At the DD-r²SCANH with spin-orbit coupling level, SrZr(BO3)2 [R-3c] shows a bandgap difference (lowest direct − fundamental, DD-r2SCANH) of 0.00 eV.
According to r²SCAN+rVV10, Hf1 O5 Sn1 Zr1 [#14] has a calculated smallest direct band-gap energy E_g,dir of 1.17 eV.